First-principles data

r2SCAN+U shifted to the HSE06 gap predicts that CsMo₄O₄(P₃O₁₀)(P₂O₇)₂ (space group P1̄) has a n(0) of 1.73, an ε_∞ of 3.00, a 589 nm refractive index of 1.77, a long-wavelength refractive-index anisotropy of 0.140, a refractive-index anisotropy at 589 nm of 0.153 and a reciprocal dispersive power of 27.
r2SCAN+rVV10 shifted to the HSE06 gap predicts that K₂AcNpSe₄ (space group P2/m) has a calculated E_onset − E_g of 0.03 eV, a direct absorption onset at α = 10 μm⁻¹ of 2.81 eV, a coefficient of direct absorption for 589 nm light of 1.2 per μm and a η_max of an ideal 0.5 μm thick solar cell (direct transitions only) of 20.0 %.